DFT results

- rhombohedral Gd₂Mn₁₇C₃ (R3̄m, No. 166): PBE+U magnetization M 0.84 μB/atom
- monoclinic Fe₂PtNi (C2/m, No. 12): RPBE magnetization M 1.64 μB/atom